The (100) facet of tetragonal cesium potassium sulfide CsKS in P4/nmm (10.1 Å film) was studied in r2SCAN+D3(BJ), where its surface energy equals 0.34 J/m2.
The (101) surface of Sr3Ga2O6 in I4/mmm (11.3 Å film) was studied in SevenNet-l3i5 (machine-learned potential), where its surface energy equals 0.72 J/m2.
The (110) facet of tetragonal cesium gold carbide CsAuC₂ in P4/mmm (6.7 Å film) was studied in HSEsol (remark: doubtful: it includes the strain energy of another functional's geometry), where its surface energy equals 0.12 J/m2.
Within r2SCAN+rVV10, the (100) facet of tetragonal lanthanum rhodium nickel phosphide LaRhNiP₂ in P4/nmm (12.2 Å film) is found to have a surface energy of 1.38 J/m2.
Within HSE06, the (100) facet of tetragonal yttrium nickel copper silicide YNiCuSi₂ in I-4m2 (9.8 Å film) (remark: doubtful: it includes the strain energy of another functional's geometry) is found to have a surface energy of 1.89 J/m2.
Within GAM, the (100) facet of monoclinic cadmium zinc telluride Cd₂ZnTe₃ in C2 (13.5 Å film) (remark: doubtful: it includes the strain energy of another functional's geometry) is found to have a surface energy of 0.18 J/m2.
Within HSE06, the (101) surface of RhCu4Zn5 in P4/mmm (11.6 Å film) (remark: doubtful: it includes the strain energy of another functional's geometry) is found to have a surface energy of 1.56 J/m2.
Within MACE-MPA-0 (machine-learned potential), the (001) facet of tetragonal Mo-Ni compound MoNi₂ in I4/mmm (21.5 Å film) is found to have a surface energy of 2.36 J/m2.
The (100) facet of tetragonal Pt-Cu compound PtCu₃ in I4/mmm (3.7 Å film) was studied in LDA (remark: doubtful: it includes the strain energy of another functional's geometry), where its surface energy equals 2.13 J/m2.
The (001) facet of tetragonal V-Pd compound VPd in P4/nmm (11.9 Å film) was studied in HISS (remark: doubtful: it includes the strain energy of another functional's geometry), where its surface energy equals 1.80 J/m2.
The (100) facet of orthorhombic MgS₄SeZn₄ in Imm2 (5.8 Å film) was studied in MACE-MPA-0 (machine-learned potential), where its surface energy equals 0.46 J/m2.
The (100) facet of orthorhombic Mo-Ir compound MoIr₂ in Pnma (7.1 Å film) was studied in GAM (remark: doubtful: it includes the strain energy of another functional's geometry), where its surface energy equals 3.11 J/m2.
The (110) surface of IrGaGe2 in Cmcm (10.7 Å film) was studied in PBEsol, where its surface energy equals 1.35 J/m2.
Within LDA, the (001) facet of θ-CuGa₂ (17.3 Å film) is found to have a surface energy of 1.19 J/m2.
Within MACE-MPA-0 (machine-learned potential), the (001) facet of orthorhombic magnesium hafnium oxide MgHf₂O₅ in Cmcm (10.4 Å film) is found to have a surface energy of 1.63 J/m2.
The (10-11) facet of rhombohedral Rh-Co compound Rh₂Co₃ in R-3m (6.7 Å film) was studied in PBEsol, where its surface energy equals 2.66 J/m2.
The (010) facet of orthorhombic AsNbP₂Ta₂ in Amm2 (10.0 Å film) was studied in HSE06 (remark: doubtful: it includes the strain energy of another functional's geometry), where its surface energy equals 2.80 J/m2.
Within r2SCAN, the (100) facet of orthorhombic yttrium copper selenide Y₂CuSe in Cmcm (3.9 Å film) is found to have a surface energy of 1.23 J/m2.
Within HSE06, the (110) facet of tetragonal Ta-Nb-Rh compound Ta₃Nb₄Rh in P4/mmm (6.9 Å film) (remark: doubtful: it includes the strain energy of another functional's geometry) is found to have a surface energy of 2.53 J/m2.
The (010) facet of monoclinic calcium aluminum bismuth oxide Ca₂AlBiO₆ in P2₁/c (5.6 Å film) was studied in TM (remark: doubtful: it includes the strain energy of another functional's geometry), where its surface energy equals 1.32 J/m2.
The (010) facet of orthorhombic CrSi₂ (chromium disilicide) in Fddd (9.5 Å film) was studied in SCAN+rVV10 (remark: doubtful: it includes the strain energy of another functional's geometry), where its surface energy equals 2.10 J/m2.
The (001) surface of Ni6Cu5Al in Immm (16.0 Å film) was studied in r2SCAN, where its surface energy equals 2.18 J/m2.
Within SevenNet-l3i5 (machine-learned potential), the (100) facet of tetragonal Zr-Ag-Al compound Zr₂AgAl₂ in P4/mbm (9.9 Å film) is found to have a surface energy of 1.36 J/m2.
Within PBEsol, the (100) facet of tetragonal palladium tin telluride Pd₆SnTe₂ in I4mm (4.0 Å film) is found to have a surface energy of 1.09 J/m2.